4H-silicon carbide, Ni dopant on a Si site (NiSi), hexagonal Si position in the 4H lattice, charge q = -2, 2 unpaired e⁻, free-carrier scattering omitted, defects at 1E20/cm3 by r2SCAN + T-matrix and Boltzmann transport (remark: this method missed its lab check on dopants that give free carriers; the defect's scattering is probably a little low; leaves out scattering by the defect's spin or reorientation) → average phonon-defect scattering rate at 2 THz 0.69 ns⁻¹, average phonon-defect scattering rate at 3 THz 5.1 ns⁻¹, average phonon-defect scattering rate at 4 THz 43 ns⁻¹, average phonon-defect scattering rate at 6 THz 240 ns⁻¹, average phonon-defect scattering rate at 8 THz 110 ns⁻¹, average phonon-defect scattering rate at 12 THz 100 ns⁻¹